Simulation summary

LaCuGa3 in I4mm; DFT (r2SCAN); ε$_1$ at 633 nm: -3.2; optical dielectric constant (imaginary part, 633 nm): 28
Hg2CdZnS4 in I-42m; DFT (r2SCAN); cadmium electric field gradient (V$_{zz}$): 4.46 ×10²¹ V/m²; Cd quadrupolar asymmetry parameter η$_Q$: 0.00; zinc electric field gradient (V$_{zz}$): 0.21 ×10²¹ V/m²; Zn quadrupolar asymmetry parameter η$_Q$: 0.00; absolute value of the nuclear quadrupole coupling constant of zinc: 0.620 MHz; highest NQR transition frequency for Zn: 0.186 MHz
CaY4Se5 in R-3m; DFT (r2SCAN); B$_0$: 74 GPa
Cr$_5$Te$_6$ in P-31c; hybrid DFT (HSE06); calculated band gap: 0.0 eV
CuFr$_2$I$_4$ in P2$_1$/m; r2SCAN+rVV10; calculated band gap: 0.2 eV
monoclinic Br6Cs2KRb3 in C2/m, monoclinic; hybrid DFT (HSE06); calculated smallest direct band-gap energy E$_g$,dir: 5.51 eV; calculated band gap including spin-orbit coupling: 5.34 eV; calculated direct gap E$_g$,dir with spin-orbit coupling included: 5.34 eV
Ag2InGa6 in C2/m; DFT (r2SCAN); calculated band gap: 0.0 eV
Al$_3$La$_3$RuSn$_2$ in P-62m; DFT (r2SCAN); Al 3p PDOS per atom integrated over occupied states: 2.0; occupied Al 3p band center relative to the Fermi level: -2.81 eV; Sn 5s PDOS per atom integrated over occupied states: 1.3; occupied Sn 5s band center relative to the Fermi level: -7.35 eV; Sn 5p PDOS per atom integrated over occupied states: 2.8; occupied Sn 5p band center relative to the Fermi level: -2.04 eV
HfMnPt6 in P4/mmm; DFT (r2SCAN); absolute value of the spin moment μ$_S$ at the Mn site (SOC included): 4.17 μ_B; spin contribution to the total magnetic moment with SOC: 4.96 μB per formula unit
C$_{20}$H$_8$F$_{12}$N$_2$O$_8$Ru$_2$ in P-1; r2SCAN+rVV10; ΔE$_f$: -0.8 eV/atom
Ga$_5$IrSr in P4/mmm; DFT (r2SCAN); ⟨q$_{Bader}$⟩(Sr): 1.21 e; ⟨q$_{Bader}$⟩(Ir): -1.42 e; ⟨q$_{Bader}$⟩(Ga): 0.04 e
Rb3KMg2H8 in P-3m1; r2SCAN shifted to the HSE06 gap; refractive index extrapolated to infinite wavelength: 1.60; ion-clamped dielectric constant: 2.57; index of refraction at 589 nm: 1.64; birefringence in the long-wavelength limit: 0.004; birefringence at 589 nm: 0.004; Abbe's number: 23
Mg$_3$ScY$_2$ in P4/mmm; DFT (r2SCAN); spectral width of the hyperbolic regime: 0.00 eV; ⟨ε$_2$^inter⟩ (800–2500 nm): 21
F$_6$TlVZn in Imma; r2SCAN+U; V 3d PDOS per atom integrated over occupied states: 2.9; centroid of the occupied V 3d PDOS (E$_{VBM}$ = 0): -2.30 eV; F 2p PDOS per atom integrated over occupied states: 5.7; centroid of the occupied F 2p PDOS (E$_{VBM}$ = 0): -4.85 eV
BrCPr$_2$ in P6$_3$/mmc; DFT (r2SCAN); abs. cross section per particle volume (small sphere in water, 400–700 nm): 12 μm²/μm³; abs. cross section per particle volume (small sphere in water, 700–1350 nm): 12 μm²/μm³
C26H30N4S4 in P-1; r2SCAN+rVV10; mean C Bader volume: 8.9 Å^3; mean H Bader volume: 6.7 Å^3; mean N Bader volume: 14.9 Å^3; mean S Bader volume: 24.9 Å^3